Ti2Ta2Nb2C3 (No. 12) by LAK => electronic density of states near the Fermi level (within about 0.2 eV) 0.405 states/eV per atom
Ga2Al2N3P (No. 8), -1% uniaxial strain along [001] by PBEsol => electronic density of states near the Fermi level (within about 0.2 eV) 0.028 states/eV per atom, strain energy 0.782 meV per atom, uniaxial tensile stress (negative in compression) -1.914 GPa
CaAg6Sb2 (No. 123) by r²SCAN+SOC => electronic density of states near the Fermi level (within about 0.2 eV) 0.313 states/eV per atom
NiAlSn (No. 216), on the lattice of NiAlGe by HSE06 => electronic density of states near the Fermi level (within about 0.2 eV) 0.228 states/eV per atom, largest local magnetic moment (spin contribution) 0.000 μB
ScHfCoNi (F-43m), +2.25% shear strain between [001] and [110] by optB86b-vdW => electronic density of states near the Fermi level (within about 0.2 eV) 0.858 states/eV per atom, avg. Fermi velocity vF 4.094 10⁵ m/s
MgMn4S4Te (I-4m2) by PBEsol+SOC => electronic density of states near the Fermi level (within about 0.2 eV) 0.288 states/eV per atom, largest local magnetic moment (spin contribution) 4.314 μB, maximum absolute local orbital moment 0.019 μB
Nb3Mo3PbGe (No. 146) by r²SCAN+SOC => electronic density of states near the Fermi level (within about 0.2 eV) 0.425 states/eV per atom
ReFeCoGe (No. 216) by TM => electronic density of states near the Fermi level (within about 0.2 eV) 0.575 states/eV per atom, avg. Fermi velocity vF 2.994 10⁵ m/s, electron spin polarization in an energy window around EF 46.63 %, largest local magnetic moment (spin contribution) 1.604 μB